First-principles data

## bare W(110), reaction Hf(OiPr)4 → C12H27HfO4* + H* (by C-H scission; Hf(OiPr)4 = tetraisopropoxohafnium) at a full inhibitor layer of (dimethylamino)trimethylsilane (bound by SiMe3(NMe2) → SiC5H14N* + ½ H2; 2.0 per nm²), 1.48 nm² cell, gas at 10 Pa
transition-state theory on rev-vdW-DF2//r²SCAN+rVV10 results
remark: not checked against measurements; an unconfirmed saddle; assumes that the H is carried off; the inhibitors move aside, over an unknown barrier; with estimated vibrations
lg(r_net / s⁻¹) per site, competing pathways excluded, T = 150 °C: -12.4
lg(r_net / s⁻¹) per site, competing pathways excluded, T = 250 °C: -11.3
lg(r_net / s⁻¹) per site, competing pathways excluded, T = 350 °C: -10.5

## methyl-terminated amorphous SiO2 with residual OH (2.8 Si-CH3 and 1.4 OH per nm²), a model of SiOCH, reaction O-H* + Ru(cymene)(chd) → O-Ru(cymene)(chd·H)* (Ru(cymene)(chd) = (1,3-cyclohexadiene)(p-cymene)ruthenium), 1.45 nm² periodic slab, gas held at 10 Pa
transition-state theory on r²SCAN+rVV10 results
remark: this method missed its lab check on sticking probabilities; a lower path may exist; one patch of a glass that a learned potential made; the product can fall back, so it assumes a further step that takes 1 s; the slab may have a lower form
lg(r_net / s⁻¹) per site, competing pathways excluded, T = 150 °C: -9.6
lg(r_net / s⁻¹) per site, competing pathways excluded, T = 250 °C: -10.9
lg(r_net / s⁻¹) per site, competing pathways excluded, T = 350 °C: -11.7
lg(r_net / s⁻¹) per site, competing pathways excluded, T = 450 °C: -12.3

## clean (111) facet of Cu, reaction RuO4 → RuO3* + O* at a full inhibitor layer of 2,2,6,6-tetramethyl-3,5-heptanedione (enol) (bound by Hthd → C11H19O2* + ½ H2; 1.3 per nm²), 1.48 nm² periodic slab, gas held at 10 Pa
transition-state theory on r²SCAN+rVV10 results
remark: not checked against measurements; from a constrained structure, not a true saddle; the inhibitors move aside, over an unknown barrier; the product can fall back, so it assumes a further step that takes 1 s; with estimated vibrations
lg(r_net / s⁻¹) per site, competing pathways excluded, T = 150 °C: -5.2
lg(r_net / s⁻¹) per site, competing pathways excluded, T = 250 °C: -4.0
lg(r_net / s⁻¹) per site, competing pathways excluded, T = 350 °C: -3.3

## a-Si3N4 slab terminated by NH2 (4.3 nm⁻²) and NH (4.3 nm⁻²), reaction Mo(PhEt)2 → Mo(PhEt)* + PhEt (Mo(PhEt)2 = bis(ethylbenzene)molybdenum), 1.16 nm² periodic slab, gas held at 10 Pa
transition-state theory on r²SCAN+rVV10 results
remark: this method missed its lab check on sticking probabilities; a lower path may exist; a structure isn't fully relaxed; an upper limit; crowded by its periodic images; from a constrained structure, not a true saddle; its edge-sharing tetrahedra may be unusually reactive; one patch of a glass that a learned potential made; the slab has a lower form; with estimated vibrations
lg(r_net / s⁻¹) per site, competing pathways excluded, T = 150 °C: -14.0
lg(r_net / s⁻¹) per site, competing pathways excluded, T = 250 °C: -11.9
lg(r_net / s⁻¹) per site, competing pathways excluded, T = 350 °C: -10.5
lg(r_net / s⁻¹) per site, competing pathways excluded, T = 450 °C: -9.4

## a-TiO2 with an OH site density of 4.1 sites/nm², reaction O-H* + HfCl4 → O-HfCl3* + HCl at a full inhibitor layer of ethanol (bound by EtOH + OH* → C2H5O* + H2O; 4.1 per nm²), less one molecule per cell,, 1.46 nm² periodic slab, gas held at 10 Pa
transition-state theory on r²SCAN+rVV10 results
remark: not checked against measurements; from a constrained structure, not a true saddle; one patch of a glass that a learned potential made; the products lie above the transition state; with estimated vibrations
lg(r_net / s⁻¹) per site, competing pathways excluded, T = 150 °C: -1.4
lg(r_net / s⁻¹) per site, competing pathways excluded, T = 250 °C: 1.9
lg(r_net / s⁻¹) per site, competing pathways excluded, T = 350 °C: 3.8

## a-Al2O3 with an OH site density of 7.2 sites/nm², reaction Ru(tmm)(CO)3 → Ru(tmm)(CO)2* + CO (Ru(tmm)(CO)3 = tricarbonyl(trimethylenemethane)ruthenium) at a full inhibitor layer of acetylacetone (enol) (bound by Hacac + OH* → C5H7O2* + H2O; 3.6 per nm²), less one molecule per cell,, 1.11 nm² periodic slab, gas held at 10 Pa
transition-state theory on HSE06-D3(BJ)//r²SCAN+rVV10 results
remark: not checked against measurements; an unconfirmed saddle; one patch of a glass that a learned potential made; the slab has a lower form; with estimated vibrations
lg(r_net / s⁻¹) per site, competing pathways excluded, T = 150 °C: -22.6
lg(r_net / s⁻¹) per site, competing pathways excluded, T = 250 °C: -18.4
lg(r_net / s⁻¹) per site, competing pathways excluded, T = 350 °C: -15.4

## bare Mo(110), reaction Mo(MeCp)(CO)2(NO) → O* + C8H7MoNO2* (Mo(MeCp)(CO)2(NO) = dicarbonyl(methylcyclopentadienyl)(nitrosyl)molybdenum) at a full inhibitor layer of acetylacetone (enol) (bound by Hacac → C5H7O2* + ½ H2; 3.3 per nm²), less one molecule per cell,, 1.54 nm² cell, gas at 10 Pa
transition-state theory on optB88-vdW//r²SCAN+rVV10 results
remark: not checked against measurements; a spectator ligand has slipped on or left its metal; from a constrained structure, not a true saddle; with estimated vibrations
lg(r_net / s⁻¹) per site, competing pathways excluded, T = 150 °C: 4.2
lg(r_net / s⁻¹) per site, competing pathways excluded, T = 250 °C: 3.9
lg(r_net / s⁻¹) per site, competing pathways excluded, T = 350 °C: 2.8

## a-HfO2 with an OH site density of 6.7 sites/nm², reaction O-H* + Hf(MeCp)2Me2 → O-Hf(MeCp)Me2* + MeCpH (Hf(MeCp)2Me2 = dimethylbis(methylcyclopentadienyl)hafnium) at a full inhibitor layer of butanethiol (bound by BuSH + OH* → C4H9S* + H2O; 3.3 per nm²), 1.19 nm² periodic slab, gas held at 10 Pa
transition-state theory on optB88-vdW//r²SCAN+rVV10 results
remark: not checked against measurements; a higher saddle may lie on the way; a surface atom is drawn up, over an unknown barrier; an unconfirmed saddle; one patch of a glass that a learned potential made; the separated products may be too high; with estimated vibrations
lg(r_net / s⁻¹) per site, competing pathways excluded, T = 150 °C: -24.8
lg(r_net / s⁻¹) per site, competing pathways excluded, T = 250 °C: -20.6
lg(r_net / s⁻¹) per site, competing pathways excluded, T = 350 °C: -17.7

## TiN (100), bare, reaction Mo(NMe2)4 → C8H23MoN4* + H* (by C-H scission, on the surface's metal atoms; Mo(NMe2)4 = tetrakis(dimethylamido)molybdenum) at a full inhibitor layer of aniline (bound by aniline → C6H6N* + ½ H2; 4.5 per nm²), 1.78 nm² periodic slab, gas held at 10 Pa
transition-state theory on optB88-vdW//r²SCAN+rVV10 results
remark: not checked against measurements; from a constrained structure, not a true saddle; its electronic state is in doubt; the final products' energy is unknown; the inhibitors move aside, over an unknown barrier; with estimated vibrations
lg(r_net / s⁻¹) per site, competing pathways excluded, T = 150 °C: -48.0
lg(r_net / s⁻¹) per site, competing pathways excluded, T = 250 °C: -40.1
lg(r_net / s⁻¹) per site, competing pathways excluded, T = 350 °C: -34.7

## clean (0001) facet of Ru, reaction Ru(tmm)(CO)3 → C7H5O3Ru* + H* (by C-H scission; Ru(tmm)(CO)3 = tricarbonyl(trimethylenemethane)ruthenium) at a full inhibitor layer of butylamine (bound by BuNH2 → C4H10N* + ½ H2; 2.5 per nm²), 1.57 nm² periodic slab, gas held at 10 Pa
transition-state theory on rev-vdW-DF2//r²SCAN+rVV10 results
remark: not checked against measurements; assumes that the H is carried off; the inhibitors move aside, over an unknown barrier; with estimated vibrations
lg(r_net / s⁻¹) per site, competing pathways excluded, T = 150 °C: -0.4
lg(r_net / s⁻¹) per site, competing pathways excluded, T = 250 °C: -0.6
lg(r_net / s⁻¹) per site, competing pathways excluded, T = 350 °C: -0.6